First-principles data

AlSb (P3m1) by mBJ -> computed largest spacing between adjacent energy levels near the Fermi level 1.477 eV, computed HOMO-LUMO gap 1.477 eV [experiment: AlSb (F-43m): band gap 1.6 eV (300 K)]